DFT results

A 2D sheet of ordered In0.5Ga0.5S [No. 164] (2 layers) was studied in r2SCAN+rVV10, where its cleavage energy equals 0.26 J m-2.